formula; space group; case; theory; electron affinity [eV]
(110)-oriented ScInN2 surface; P4/mmm, tetragonal; 9.1-Å-thick slab; DFT-LDA; 3.92
(11-20)-oriented K4HgP2 surface; R-3m, rhombohedral; 11.2-Å-thick slab; DFT (r2SCAN); 1.79